Simulation summary

formula; space group; functional; relative energy E_rel (reference: P31c structure) [meV/atom]
willemite-II Si3N4; I-43d, #220; PET-MAD-S 1.6 (machine-learned potential); 91.56